1. clean α-Al2O3(0001), surface Al atom (bonded to 3 O, and to N of the adsorbate; 0.3 Å above the adsorbate-free surface's top heavy atom; one of 2 alike) beside intact adsorbed Ta(NtBu)(NEt2)3, coverage 0.73 per nm²: r2SCAN on r2SCAN+rVV10 geometries (remark: partly dissociated, with a bond stretched by over 18%) Bader effective charge of aluminum in the ground state 2.46 e, Al Bader charge (core-hole state, incl. hole charge) 2.92 e, range of initial-state Al 2p3/2 core-level shifts among like atoms (max − min) 0.27 eV
2. bare TiO2 anatase (101) surface, surface O atom (bonded to 3 Ti, and to Hf of the adsorbate; 0.8 Å below the adsorbate-free surface's top heavy atom) beside intact adsorbed HfCl4, coverage 0.86 per nm²: HSE06 ΔSCF on r2SCAN+rVV10 geometries (remark: its lab check passed, but had no case like this) EB(O 1s) (adsorbate-free surface E_vac = 0, calibrated to one experimental line) 535.77 eV, ΔBE(O 1s) vs. the substrate peak 0.12 eV
3. Cu3Al in Pmmn, free-standing 0.49 nm diameter [001] nanowire, with the a axis shorter than b, 7 atoms per repeat, as Al2Cu5: r2SCAN meta-GGA (remark: partly reconstructed from the ideal cut; magnetic here, unlike the bulk, perhaps spuriously) average bond length change upon relaxation from the ideal cut -1.5 %, max. NW cross-sectional width (nucleus to nucleus) 3.6 Å
4. Mo((CH3)3CN)2(N(CH3)2)2 adsorbed on Mo(110) precovered with 4.6 CO per nm², 1.75 nm² cell: optB88-vdW//rev-vdW-DF2 (remark: the same calculation in rev-vdW-DF2 missed its lab check on clean surfaces) adsorption energy, with more negative values meaning stronger binding -5.01 eV, change in adsorption energy relative to the clean surface (positive = weaker binding) -0.32 eV
5. a free-standing (110) film of 6 cation layers cut from tetragonal (P42/nmc) ZrO2, indexed on a 3.6 × 3.6 × 5.2 Å cell, with 2 H2O taken up on each face per 26 Å² cell: PBEsol on r2SCAN+rVV10 geometries (remark: the same calculation in r2SCAN+rVV10 missed its lab check; the bare film is only metastable) mean H2O uptake energy per molecule, relative to the adsorbate-free film (negative if downhill) -1.748 eV
6. (2×1) Si(001) with H termination everywhere else, band of the antisymmetric Si-H stretch of SiH3 bonded to Ge (2 modes per cell) at the reacting site after the step SiH3CH3(g) → SiH3* + CH3* (at the two atoms of one dimer (bare Si and bare Ge)), 2.4 nm² cell: r2SCAN+rVV10 (remark: the product may have lower forms) harmonic band position averaged over modes with intensities as weights 2214 cm^-1, anharmonicity-corrected wavenumber (Morse model) 2137 cm^-1, harmonic frequency ω of the deuterated analog (D for H) 1599 cm^-1
7. hydroxylated m-HfO2(-111) slab, 2.3 OH nm⁻² terminal and 2.3 OH nm⁻² bridging, after exchanging 4.6 OH per nm² for F, one impact of a neutral 50 eV Ar atom, incident along the normal, aimed at a point 0.1 Å from the highest Hf atom, on a line that passes 1.88 Å from F 0.6 Å above the top and 0.10 Å from Hf 0.4 Å below the top, slab at 0 K, depths below the host's highest atom, negative above it: r2SCAN molecular dynamics (remark: the pseudopotentials make the closest collision's repulsion too high; one trajectory, not a mean) projectile dNN (t = 26.8 fs) 1.69 Å, projectile dNN (t = 33.7 fs) 2.57 Å, projectile dNN (t = 40.1 fs) 3.03 Å, projectile dNN (t = 46.4 fs) 3.47 Å
8. the reaction Ru(cyclo[CH2CHCHCHCHCH])* → Ru* + cyclo[CH2CHCHCHCHCH]* on Al/Ru-terminated RuAl(110): harmonic transition-state theory on r2SCAN+rVV10//rev-vdW-DF2 (remark: the same calculation in rev-vdW-DF2 missed its lab check on barriers; an adsorbate's ring lies on the surface, and has nearly left its metal; DFT didn't follow the whole path; the slab's lower magnetic state isn't used; further bonds break past the saddle) log10(kf/s⁻¹) at 200 °C 0.4, log10(kf/s⁻¹) at 300 °C 2.7, log10(kf/s⁻¹) at 400 °C 4.3
9. amorphous Ga-Zn oxide (Ga:Zn = 2:1), 24 Zn atoms, defect-free, quenched sample 7: r2SCAN meta-GGA (remark: such values missed their lab check; a learned potential made the glass) mean absolute ⁶⁷Zn NQCC (C_Q) over all Zn nuclei 25.5 MHz, mean absolute value of C_Q (e²qQ/h) for ⁶⁷Zn in the 21 ZnO4 polyhedra 26.4 MHz, mean absolute value of C_Q (e²qQ/h) for ⁶⁷Zn in the 3 ZnO5 polyhedra 19.4 MHz
10. a-In–Ga–Zn–O with cation ratio In:Ga:Zn = 2:1:2, O atom (bonded to 2 In and 2 Zn; 2.93 Å from the defect) at interstitial H (charge -1; as a hydroxyl; nearest metals In at 2.6 Å, Zn at 2.6 Å, Zn at 2.6 Å, In at 2.7 Å and In at 2.8 Å): r2SCAN meta-GGA (remark: such values missed their lab check; a learned potential made the glass; it may ionize in a larger cell; metals trap two of the electrons, and in HSE06 such forms are almost never as stable as charge +1) C_Q (e²qQ/h) of ¹⁷O 2.02 MHz, η (EFG) 0.60
11. gas-phase dissociative ionization e⁻ + CrCp(NH2) → Cr(NH2)⁺ + Cp + 2 e⁻: B2GP-PLYP-D3(BJ)//ωB97X-D3(BJ) (remark: not checked against measurements; spin-contaminated) thermodynamic threshold (T = 0 K) 10.48 eV
12. antipolar orthorhombic (Pbca) Hf0.75Zr0.25O2 doped with 6.25 cat.% Sr, charge-compensated by oxygen vacancies on 3.12% of the O sites, stress-free, one quasi-random Hf23Zr7Sr2O62 cell: r2SCAN meta-GGA (remark: not checked against measurements) minimum pseudocubic lattice parameter 5.020 Å, intermediate pseudocubic lattice parameter 5.121 Å, longest edge of the pseudocubic cell 5.269 Å